Simulation summary

HISS predicts that Zn_Al near the a-Al2O3/a-In3GaZn2O8 interface (at a depth of 4.8 Å in amorphous Al2O3 from interface 2, 5-fold coordinated by O) (remark: one site in one model; shallow levels aren't counted) has a stable charge across the gap of amorphous In3GaZn2O8 of -1 e.